Simulation summary

Ga$_4$AsTe$_3$ [Cmmm] was studied in PET-OMAD-S (machine-learned potential), where its lowest optical phonon frequency at Γ (imaginary shown as negative) equals 26.99 1/cm.
Within LDA, ScSeTe [P$\bar{1}$] is found to have a lowest optical phonon frequency at Γ (imaginary shown as negative) of 57.21 1/cm.